Computed values

Task: estimate the r2SCAN-L result for Nb2SSe3 [P3m1] (remark: doubtful: it includes the strain energy of another functional's geometry).
Answer: formation energy -1.0 eV per atom

Task: estimate the MACE-MPA-0 (machine-learned potential) result for DyNi2Pb [Fm-3m].
Answer: formation energy -0.3 eV per atom

Task: estimate the r²SCAN result for Hf2ZrTiO8 [C2/m].
Answer: formation energy -3.7 eV per atom

Q: What does HSE give for Y4Ag2ZnGa [R-3m]?
A: The formation energy is -0.5 eV per atom.

Task: estimate the GGA-PBEsol result for In3Ga2P2As3 [Cm].
Answer: formation energy -0.2 eV per atom

Task: estimate the HSE result for FeRuN4 [P21212].
Answer: formation energy 0.5 eV per atom

Q: What does BEEF-vdW give for V2Se5 [P21/m] (remark: doubtful: it includes the strain energy of another functional's geometry)?
A: The formation energy is -0.3 eV per atom.

Q: What does optB88-vdW give for BaPbRuGe2 [I4mm]?
A: The formation energy is -0.3 eV per atom.

Task: estimate the GGA-PBEsol result for MgC4O4 [I41/amd].
Answer: formation energy -1.0 eV per atom

Task: estimate the r2SCAN-L result for Zr2MnIr2NiAl2 [P-4m2] (remark: doubtful: it includes the strain energy of another functional's geometry).
Answer: formation energy -0.7 eV per atom

Q: What does r²SCAN give for CoZr4N5 [I4/m] (remark: not the ground state)?
A: The formation energy is -1.6 eV per atom.

Q: What does vdW-DF3-opt2 give for SiAl2C [R-3m] (remark: doubtful: it includes the strain energy of another functional's geometry)?
A: The formation energy is 0.1 eV per atom.

Q: What does GGA-PBEsol give for Sn3Ge3Se5Te [P4mm]?
A: The formation energy is -0.3 eV per atom.

Q: What does HSE give for sodium bismuth titanate [P4mm]?
A: The formation energy is -2.5 eV per atom.

Q: What does MACE-MPA-0 (machine-learned potential) give for Ta5V3N8 [Amm2]?
A: The formation energy is -1.1 eV per atom.

Q: What does r2SCAN+D3(BJ) give for Bi10Te3 [R-3m]?
A: The formation energy is -0.1 eV per atom.